DFT results

Q: What does HISS give for interstitial H in amorphous InGaZnO4 of low density (4.75 g/cm³) (mean over sites) (remark: a learned potential made the glass; not checked against measurements; some of its traps are shallow in r2SCAN, and may ionise in a larger cell)?
A: The relative energy of OH beside two trapped electrons with respect to the hydride (q = -1) is -0.38 eV.

Q: What does DD-PBE0 give for interstitial H in a non-crystalline In-Ga-Zn mixed oxide (In:Ga:Zn = 1:3:6 by moles of metal) (mean over sites) (remark: a learned potential made the glass; not checked against measurements; some of its traps are shallow in r2SCAN, and may ionise in a larger cell)?
A: The relative energy of OH beside two trapped electrons with respect to the hydride (q = -1) is -0.24 eV.

Q: What does DD-PBE0 give for interstitial H in amorphous In-Ga oxide (In:Ga = 2:1) (mean over sites) (remark: a learned potential made the glass; not checked against measurements; some of its traps are shallow in r2SCAN, and may ionise in a larger cell)?
A: The relative energy of OH beside two trapped electrons with respect to the hydride (q = -1) is -0.17 eV.

Task: estimate the DD-PBE0 result for H_i in a-Ga-Zn-O (Ga:Zn = 1:5) (mean over sites) (remark: a learned potential made the glass; not checked against measurements; some of its traps are shallow in r2SCAN, and may ionise in a larger cell).
Answer: relative energy of OH beside two trapped electrons with respect to the hydride (q = -1) 0.00 eV

Q: What does HSE06 give for H_i in a-In-Zn-O (In:Zn = 1:5) (mean over sites) (remark: a learned potential made the glass; not checked against measurements; some of its traps are shallow in r2SCAN, and may ionise in a larger cell)?
A: The relative energy of OH beside two trapped electrons with respect to the hydride (q = -1) is -0.19 eV.